{"compound": "monolayer WS2 on TiS2", "method": "r2SCAN+rVV10 with HSE06 band edges", "remark": "this method failed a lab check: a barrier's change between two contacts, against spectra", "electron barrier [eV]": 1.90, "hole barrier [eV]": 0.166}
{"compound": "Pm-3m ZrRu(100) on P63mc AlN(11-20), fit 2", "method": "r2SCAN+rVV10 with HSE06 band edges", "remark": "this method failed a lab check: a barrier's change between two metals on one substrate", "electron barrier [eV]": 3.13, "hole barrier [eV]": 2.51}
{"compound": "Fm3̄m Au(111) on a F4̄3m ZnSe(111)B substrate, lattice match 4", "method": "r2SCAN+rVV10 with HSE06 band edges", "remark": "this method failed a lab check: a barrier's change between two metals on one substrate", "electron barrier [eV]": 1.42, "hole barrier [eV]": 0.921, "measured": "Au on ZnSe: Schottky barrier for electrons 1.36 eV (300 K), Schottky barrier for holes 1.34 eV (interface Fermi level relative to valence band maximum)"}
{"compound": "Pmmn Ag3Sn(100) on Pmc21 AlGaN2(010) [wurtzite (10-10)]", "method": "r2SCAN+rVV10 with HSE06 band edges", "remark": "this method failed a lab check: a barrier's change between two metals on one substrate", "electron barrier [eV]": 2.14, "hole barrier [eV]": 2.25}
{"compound": "Yb deposited on BAs(001)", "method": "r2SCAN with HSE06 band edges", "remark": "this method failed a lab check: a barrier's change between two contacts on one III–V crystal; this method failed a lab check: a barrier's change between two nitrides or other such compounds on Si or Ge", "electron barrier [eV]": 1.25, "hole barrier [eV]": 0.508}
{"compound": "P4/mmm MnGa(110) on a Pm3̄m LaAlO₃(100) substrate", "method": "r2SCAN+rVV10 with HSE06 band edges", "remark": "this method failed a lab check: a barrier's change between two metals on one substrate", "electron barrier [eV]": 0.862, "hole barrier [eV]": 4.01}
{"compound": "P6222 NbSi2(0001) on Fd-3m Ge(111)", "method": "r2SCAN+rVV10 with HSE06 band edges", "remark": "this method failed a lab check: a barrier's change between two metals on one substrate", "electron barrier [eV]": 0.640, "hole barrier [eV]": 0.0306}
{"compound": "P4₂/mnm RuO₂(100) on a Fm3̄m BaF₂(110) substrate", "method": "r2SCAN+rVV10 with HSE06 band edges", "remark": "this method failed a lab check: a barrier's change between two metals on one substrate", "electron barrier [eV]": 3.15, "hole barrier [eV]": 5.68}
{"compound": "Pnma Cr₃C(001) on a Fm3̄m CaO(100) substrate", "method": "r2SCAN+rVV10 with HSE06 band edges", "remark": "this method failed a lab check: a barrier's change between two metals on one substrate", "electron barrier [eV]": 1.26, "hole barrier [eV]": 4.05}
{"compound": "Pbam Ru₅Si₃(100) on a Fd3̄m Ge(100) substrate, lattice match 3", "method": "r2SCAN+rVV10 with HSE06 band edges", "remark": "this method failed a lab check: a barrier's change between two metals on one substrate", "electron barrier [eV]": 0.719, "hole barrier [eV]": -0.0477}
{"compound": "Ti deposited on CdSe(101̄0)", "method": "r2SCAN with HSE06 band edges", "remark": "this method failed a lab check: a barrier's change between two contacts on one III–V crystal; this method failed a lab check: a barrier's change between two nitrides or other such compounds on Si or Ge", "electron barrier [eV]": -0.280, "hole barrier [eV]": 1.70}
{"compound": "P6₃/mmc Zr₂InN(0001) on a P4₂/mnm MgSb₂O₆(001) substrate", "method": "r2SCAN+rVV10 with HSE06 band edges", "remark": "this method failed a lab check: a barrier's change between two metals on one substrate", "electron barrier [eV]": 0.223, "hole barrier [eV]": 3.05}
{"compound": "ML SnO supported on 1T-TaS₂", "method": "r2SCAN+rVV10 with HSE06 band edges", "remark": "this method failed a lab check: a barrier's change between two contacts, against spectra", "electron barrier [eV]": 2.71, "hole barrier [eV]": 1.28}
{"compound": "Pnnm NiSb2(010) on P63/mmc K3Sb(0001)", "method": "r2SCAN+rVV10 with HSE06 band edges", "remark": "this method failed a lab check: a barrier's change between two metals on one substrate", "electron barrier [eV]": -0.206, "hole barrier [eV]": 1.07}
{"compound": "P4/mbm Hf₃Ge₂(100) on a F4̄3m BeS(110) substrate", "method": "r2SCAN+rVV10 with HSE06 band edges", "remark": "this method failed a lab check: a barrier's change between two metals on one substrate", "electron barrier [eV]": 1.28, "hole barrier [eV]": 2.80}
{"compound": "Fm-3m NbC(100) on F-43m BeTe(110)", "method": "r2SCAN+rVV10 with HSE06 band edges", "remark": "this method failed a lab check: a barrier's change between two metals on one substrate", "electron barrier [eV]": 2.37, "hole barrier [eV]": 0.0182}
{"compound": "ML GeSe supported on PtTe₂", "method": "r2SCAN+rVV10 with HSE06 band edges", "remark": "this method failed a lab check: a barrier's change between two contacts, against spectra", "electron barrier [eV]": 1.08, "hole barrier [eV]": 0.793}
{"compound": "Pbcn Mo₂C(010) on a P4₂/mnm TiO₂(110) substrate, lattice match 2", "method": "r2SCAN+rVV10 with HSE06 band edges", "remark": "this method failed a lab check: a barrier's change between two metals on one substrate", "electron barrier [eV]": 0.492, "hole barrier [eV]": 2.88}
{"compound": "Fm-3m Al(111) on Fm-3m RbBr(100)", "method": "r2SCAN+rVV10 with HSE06 band edges", "remark": "this method failed a lab check: a barrier's change between two metals on one substrate", "electron barrier [eV]": 2.30, "hole barrier [eV]": 3.06}
{"compound": "P-3m1 Ti2O(0001) on P-4m2 CdZnTe2(100) [zincblende (110)]", "method": "r2SCAN+rVV10 with HSE06 band edges", "remark": "this method failed a lab check: a barrier's change between two metals on one substrate", "electron barrier [eV]": 0.207, "hole barrier [eV]": 1.32}
{"compound": "I4/mmm Gd₂BiO₂(101) on a Pmc2₁ AlGaN₂(100) [wurtzite (11-20)] substrate", "method": "r2SCAN+rVV10 with HSE06 band edges", "remark": "this method failed a lab check: a barrier's change between two metals on one substrate; 4f levels left out", "electron barrier [eV]": 1.21, "hole barrier [eV]": 3.18}
{"compound": "K deposited on Ge(110)", "method": "r2SCAN with HSE06 band edges", "electron barrier [eV]": 0.652, "hole barrier [eV]": 0.000242}
{"compound": "Pm-3m LaPd3(100) on F-43m GaP(110)", "method": "r2SCAN+rVV10 with HSE06 band edges", "remark": "this method failed a lab check: a barrier's change between two metals on one substrate", "electron barrier [eV]": 1.40, "hole barrier [eV]": 0.811}
{"compound": "Ru₂Si deposited on InAs(001)", "method": "r2SCAN with HSE06 band edges", "remark": "this method failed a lab check: a barrier's change between two contacts on one III–V crystal; this method failed a lab check: a barrier's change between two nitrides or other such compounds on Si or Ge", "electron barrier [eV]": -0.530, "hole barrier [eV]": 0.779}